First-principles data

monoclinic As3Cd2I in C2/c, (001) face, 15.6-Å-thick slab; DFT (PBEsol); nearest-neighbor distance averaged over all atoms 2.599 angstrom; geometric slab thickness excluding atomic radii 14.66 angstrom; shortest interatomic distance 2.403 angstrom
rutile SnO2 in P42/mnm, (110) surface, 10.2 Å film; DFT (PBE); nearest-neighbor distance averaged over all atoms 2.047 angstrom; geometric slab thickness excluding atomic radii 9.486 angstrom; shortest interatomic distance 2.009 angstrom
corundum-type indium oxide, (0001) face, 4.9-Å-thick slab; DFT (PBE); nearest-neighbor distance averaged over all atoms 2.052 angstrom; geometric slab thickness excluding atomic radii 3.185 angstrom; shortest interatomic distance 2.018 angstrom
CrMo3C2N2 in P-6m2, (11-20) surface, 4.2 Å film; DFT (PBEsol) (remark: doubtful); nearest-neighbor distance averaged over all atoms 1.994 angstrom; geometric slab thickness excluding atomic radii 2.730 angstrom; shortest interatomic distance 1.863 angstrom
trigonal SnP (tin monophosphide) in P-3m1, (11-20) face, 6.2-Å-thick slab; DFT (PBE); nearest-neighbor distance averaged over all atoms 2.421 angstrom; geometric slab thickness excluding atomic radii 4.272 angstrom; shortest interatomic distance 2.209 angstrom
Sr2CN2Cl2 in C2/m, (010) surface, 4.2 Å film; DFT (PBEsol); nearest-neighbor distance averaged over all atoms 2.045 angstrom; geometric slab thickness excluding atomic radii 2.442 angstrom; shortest interatomic distance 1.236 angstrom
hexagonal ordered Hg0.5Cd0.5S in P6_3mc, (10-10) face, 3.6-Å-thick slab; DFT (PBEsol); nearest-neighbor distance averaged over all atoms 2.449 angstrom; geometric slab thickness excluding atomic radii 2.391 angstrom; shortest interatomic distance 2.447 angstrom
hexagonal C2GaV in P6_3mc, (11-20) face, 8.2-Å-thick slab; DFT (PBEsol); nearest-neighbor distance averaged over all atoms 1.893 angstrom; geometric slab thickness excluding atomic radii 6.839 angstrom; shortest interatomic distance 1.805 angstrom